Calculated properties

- hydroxylated (101) face of α-cristobalite SiO2 with 4.9 OH nm⁻² present as single silanols, band of the Hf-N stretch of N bonded to two C and Hf (mixed with the rock of CH3 bonded to N; 2 modes per cell) at the reacting site after the step Hf-O-H* + Hf(NMe2)4 → Hf-O-Hf(NMe2)3* + HNMe2 (earlier: HfCl4 binds at O-H and loses Cl as HCl, then H2O replaces the grafted group's Cl with OH, releasing HCl (three times)), cell area 1.6 nm²: rev-vdW-DF2 (remark: the product may have lower forms) mean length of the stretching bonds 2.044 Å